## Sn2CdZnO4 (P4/mmm)
GGA-PBEsol results
formation enthalpy: -0.9 eV per atom

## Ba3PbS2O10 (Cm)
GGA-PBE results
formation enthalpy: -2.1 eV per atom

## alpha-PbO2-type GeO2 (Pbcn)
PBE+D3 results
remark: doubtful: it includes the strain energy of another functional's geometry
formation enthalpy: -1.6 eV per atom
experimental value: GeO2 (phase not stated): formation enthalpy = -580 kJ/mol (298 K)

## W3Au (Fm-3m)
TPSS results
formation enthalpy: 0.6 eV per atom